{"formula": "Ca2Mg3InZn4", "sg": "C222", "xc": "r2SCAN+rVV10", "remark": "doubtful: it includes the strain energy of another functional's geometry", "E_form [eV/atom]": -0.22}
{"formula": "intermetallic Ta₂W₂Ti", "sg": "C2/m, #12", "xc": "DFT (PBEsol)", "E_form [eV/atom]": -0.02}
{"formula": "Cu₂HfSe₃ (copper hafnium selenide)", "sg": "C2/m, #12", "xc": "r2SCAN meta-GGA", "E_form [eV/atom]": -0.86}
{"formula": "Na₄PdPtH₄ (sodium palladium platinum hydride)", "sg": "Cmmm, #65", "xc": "PET-MAD-S 1.6 (machine-learned potential)", "E_form [eV/atom]": -0.35}
{"formula": "ordered P₂Se₀.₅S₀.₅", "sg": "P-1, #2", "xc": "r2SCAN+rVV10", "remark": "without LO-TO splitting", "maximum zone-center phonon frequency (no LO-TO splitting) [1/cm]": 511}
{"formula": "KAgF₆ (potassium silver fluoride)", "sg": "R-3m, #166", "case": "at 6 GPa", "xc": "DFT-LDA", "lowest optical phonon frequency at Γ (imaginary shown as negative) [1/cm]": -91.41, "average high-frequency dielectric constant": 3.979, "zero-frequency electronic refractive index (directional average)": 1.995}
{"formula": "CaBiAsO6", "sg": "P312", "case": "+0.5% biaxial strain in the (11-20) plane", "xc": "RS-DDH", "computed Eg^dir [eV]": 4.138}
{"formula": "KAlTe₂ (potassium aluminum telluride)", "sg": "I-42d, #122", "xc": "r2SCAN meta-GGA", "orientationally averaged effective hole mass (harmonic average) [m₀]": 0.563}